Simulation summary

Crystal & Symmetry & Case & Method & Remark & Result \\
\hline
ScHf3Ir12 & P4/mmm & neutral Ir vacancy (site 3 of 5), 32-atom cell, from the pure elements & r2SCAN+SOC & doubtful: it includes the strain energy of another functional's geometry & E$_{form}$ 2.82 eV \\
SrCuTeO6 & P312 & neutral Te interstitial, 27-atom cell & r2SCAN+D3(BJ)-ATM & - & density of states within about 0.4 eV of the Fermi energy 0.074 states/eV per atom; spin polarization P close to the Fermi level -98.30 %; cell spin magnetic moment 3 μ_B; highest spin magnetic moment among all atomic sites 0.714 μ_B \\